Computed values

Formula & Symmetry & Method & Result \\
\hline
TlSbSe$_{2}$ & #160 & r²SCAN & density 6.89 g/cm³; energy above competing phases 15 meV/atom; cohesive energy 2.80 eV/atom \\
Cd(NH$_{3}$)$_{2}$Br$_{2}$ & #35 & the Bethe-Salpeter equation (on r2SCAN's bands) & binding energy of the lowest singlet exciton by the Bethe-Salpeter equation 0.472 eV; height of the first bright exciton above the lowest singlet 105 meV; total oscillator strength of the first bright exciton 0.72 per nm³; best-polarised oscillator strength of the first bright exciton 2.2 per nm³; height of the lowest singlet exciton above the lowest triplet 294.0 meV \\
Al$_{4}$Sb$_{2}$O$_{9}$ & #147 & HSE & calculated least direct gap 4.98 eV; calculated band gap with spin-orbit coupling 4.29 eV \\
ScZrPS & #123 & linear response in PBEsol & electron-phonon coupling λ 0.66 \\